Calculated properties

Calculations on substitutional As on Si site 2 (2 Ge and 2 Si neighbors) in layer 2 of the a-Ti<sub>0.50</sub>(Si,Ge)0.50/Si<sub>0.5</sub>Ge<sub>0.5</sub> interface (sample 12) with r2SCAN (VASP, relaxed) yield an energy of segregation from the bulk of -0.674 eV, an electron Schottky barrier shift Δφ<sub>Bn</sub> of -0.594 eV and a ΔV on dopant incorporation of 3.70 Å^3. With PET-MAD (a learned potential, unrelaxed), we obtain for the P impurity occupying Si site 1 in the amorphous Ti<sub>0.50</sub>Si<sub>0.50</sub> contact film on Si (sample 10, neighbouring atoms: 1 Ti and 3 Si) an energy of segregation from the bulk of -0.129 eV. Calculations on the antimony dopant replacing germanium at site 4 of atomic plane 2 (coordinated by 3 Ge and 1 Si) at the interface between Si<sub>0.5</sub>Ge<sub>0.5</sub> and amorphous Ti<sub>0.33</sub>(Si,Ge)0.67, sample 1 with r2SCAN (VASP, relaxed, spin orbit: False) yield an energy of segregation from the bulk of -0.664 eV, an electron Schottky barrier shift Δφ<sub>Bn</sub> of -0.615 eV and a ΔV on dopant incorporation of 7.02 Å^3. With r2SCAN (VASP, relaxed), we obtain for the B impurity occupying Si site 2 in the amorphous Ti<sub>0.50</sub>Si<sub>0.50</sub> contact film on Si (sample 14, neighbouring atoms: 4 Ti and 2 Si) an energy of segregation from the bulk of -0.969 eV, an electron Schottky barrier shift Δφ<sub>Bn</sub> of 0.0192 eV and a ΔV on dopant incorporation of -5.29 Å^3. Calculations on As for Si in plane 4 (site 1, with 4 Si as neighbours) at a contact of amorphous Ti0.50Si0.50 on Si, wide sample 1 with PET-MAD (a learned potential, unrelaxed) yield an energy of segregation from the bulk of -0.0707 eV. Calculations on the Sn impurity occupying Si site 7 in the amorphous Ti<sub>0.62</sub>Si<sub>0.38</sub> contact film on Si (sample 4, neighbouring atoms: 7 Ti and 2 Si) with r2SCAN (VASP, relaxed, spin orbit: False) yield an energy of segregation from the bulk of 0.844 eV, an electron Schottky barrier shift Δφ<sub>Bn</sub> of -0.072 eV and a ΔV on dopant incorporation of 8.69 Å^3. With PET-MAD (a learned potential, unrelaxed), we obtain for B for Si in the film (site 10, with 6 Ti and 3 Si as neighbours) at a contact of amorphous Ti0.33(Si,Ge)0.67 on Si0.5Ge0.5, sample 2 an energy of segregation from the bulk of -0.693 eV. With r2SCAN (VASP, relaxed, spin orbit: False), we obtain for the Sb impurity occupying Si site 10 in the amorphous Ti<sub>0.50</sub>Si<sub>0.50</sub> contact film on Si (sample 23, neighbouring atoms: 7 Ti and 1 Si) an energy of segregation from the bulk of -1.06 eV, an electron Schottky barrier shift Δφ<sub>Bn</sub> of -0.0195 eV and a ΔV on dopant incorporation of 3.32 Å^3. Calculations on the selenium impurity occupying silicon site 1 in plane 5, surrounded by 4 Si, at an amorphous Ti<sub>0.50</sub>Si<sub>0.50</sub> contact on silicon (sample 23) with r2SCAN (VASP, relaxed) yield an energy of segregation from the bulk of -0.201 eV, an electron Schottky barrier shift Δφ<sub>Bn</sub> of -0.575 eV and a ΔV on dopant incorporation of 4.88 Å^3. Calculations on the sulfur impurity occupying silicon site 1 in plane 2, surrounded by 4 Si, at an amorphous Ti<sub>0.50</sub>Si<sub>0.50</sub> contact on silicon (sample 14) with r2SCAN (VASP, unrelaxed) yield an energy of segregation from the bulk of -1.39 eV and an electron Schottky barrier shift Δφ<sub>Bn</sub> of -0.305 eV. With PET-MAD (a learned potential, unrelaxed), we obtain for Si-site Ga at the junction of amorphous Ti<sub>0.50</sub>Si<sub>0.50</sub> with Si (sample no. 15, layer 2, site no. 4, local environment: 1 Ti, 4 Si) an energy of segregation from the bulk of -0.305 eV. Calculations on Si-site C at the junction of amorphous Ti<sub>0.50</sub>Si<sub>0.50</sub> with Si (sample no. 17, layer 1, site no. 3, local environment: 4 Ti, 3 Si) with PET-MAD (a learned potential, unrelaxed) yield an energy of segregation from the bulk of -0.081 eV. With PET-MAD (a learned potential, unrelaxed), we obtain for substitutional In on Si site 1 (1 Ti, 1 Ge and 3 Si neighbors) in plane 1 of the amorphous Ti<sub>0.50</sub>(Si,Ge)0.50/Si<sub>0.5</sub>Ge<sub>0.5</sub> interface (sample 17) an energy of segregation from the bulk of -0.292 eV. Calculations on Si-site Sb at the junction of amorphous Ni<sub>0.50</sub>Si<sub>0.50</sub> with Si (sample no. 1, layer 2, site no. 4, local environment: 2 Ni, 3 Si) with PET-MAD (a learned potential, unrelaxed) yield an energy of segregation from the bulk of 0.178 eV. With r2SCAN (VASP, relaxed), we obtain for As for Si in plane 2 (site 4, with 4 Si as neighbours) at a contact of amorphous Mo0.33Si0.67 on Si, sample 2 an energy of segregation from the bulk of -0.82 eV, an electron Schottky barrier shift Δφ<sub>Bn</sub> of -0.133 eV and a ΔV on dopant incorporation of 5.36 Å^3. Calculations on Si-site In at the junction of amorphous Ti<sub>0.50</sub>Si<sub>0.50</sub> with Si (sample no. 10, layer 1, site no. 1, local environment: 1 Ti, 4 Si) with r2SCAN (VASP, relaxed) yield an energy of segregation from the bulk of -0.831 eV, an electron Schottky barrier shift Δφ<sub>Bn</sub> of 0.0693 eV and a ΔV on dopant incorporation of 8.88 Å^3. With r2SCAN (VASP, unrelaxed), we obtain for the Al impurity occupying Si site 4 in the amorphous Ti<sub>0.50</sub>Si<sub>0.50</sub> contact film on Si (sample 6, neighbouring atoms: 6 Ti and 1 Si) an energy of segregation from the bulk of -0.502 eV and an electron Schottky barrier shift Δφ<sub>Bn</sub> of 0.0467 eV. With r2SCAN (VASP, relaxed), we obtain for Se for Ge in plane 5 (site 3, with 1 Ge and 3 Si as neighbours) at a contact of amorphous Ti0.33(Si,Ge)0.67 on Si0.5Ge0.5, sample 4 an energy of segregation from the bulk of -0.134 eV, an electron Schottky barrier shift Δφ<sub>Bn</sub> of -0.373 eV and a ΔV on dopant incorporation of 6.44 Å^3. With PET-MAD (a learned potential, unrelaxed), we obtain for the phosphorus impurity occupying silicon site 1 in plane 1, surrounded by 4 Si, at an amorphous Pt<sub>0.50</sub>Si<sub>0.50</sub> contact on silicon (sample 1) an energy of segregation from the bulk of -0.235 eV. With HSE06 + spin-orbit coupling, we obtain for the gallium dopant replacing germanium at site 3 of atomic plane 5 (coordinated by 1 Ge and 3 Si) at the interface between Si<sub>0.5</sub>Ge<sub>0.5</sub> and amorphous Ti<sub>0.50</sub>(Si,Ge)0.50, sample 13 an energy of segregation from the bulk of -0.267 eV and an electron Schottky barrier shift Δφ<sub>Bn</sub> of 0.701 eV. With r2SCAN (VASP, relaxed, spin orbit: False), we obtain for the indium impurity occupying silicon site 3 in plane 3, surrounded by 4 Si, at an amorphous Ni<sub>0.50</sub>Si<sub>0.50</sub> contact on silicon (sample 3) an energy of segregation from the bulk of -0.317 eV, an electron Schottky barrier shift Δφ<sub>Bn</sub> of 0.248 eV and a ΔV on dopant incorporation of 6.00 Å^3. Calculations on C substituting for Ge in plane 2 (site 5, 3 Ge and 1 Si neighbors) at the a-Ti<sub>0.50</sub>(Si,Ge)0.50/Si<sub>0.5</sub>Ge<sub>0.5</sub> interface, wide sample 9 with r2SCAN (our DFT code, unrelaxed) yield an energy of segregation from the bulk of 0.239 eV and an electron Schottky barrier shift Δφ<sub>Bn</sub> of 0.0164 eV. Calculations on substitutional P at the Ge site with 3 Ti and 4 Si neighbours (site 3) in the amorphous layer of the a-Ti<sub>0.33</sub>(Si,Ge)0.67/Si<sub>0.5</sub>Ge<sub>0.5</sub> contact (sample 4) with PET-MAD (a learned potential, unrelaxed) yield an energy of segregation from the bulk of -0.508 eV. With HSE06 + spin-orbit coupling, we obtain for Si-site P at the junction of amorphous Ni<sub>0.50</sub>Si<sub>0.50</sub> with Si (sample no. 2, layer 1, site no. 3, local environment: 2 Ni, 2 Si) an energy of segregation from the bulk of -0.783 eV and an electron Schottky barrier shift Δφ<sub>Bn</sub> of -0.153 eV.